First-principles data

We ran PBEsol+DMFT on tetragonal TaTiMoPd (P4mm, tetragonal) and found that its largest screened d-shell local moment in the paramagnetic phase is 0.097 Bohr magnetons, its maximum short-time (τ = 0) d-shell moment is 1.699 Bohr magnetons and its effective mass enhancement is 1.082.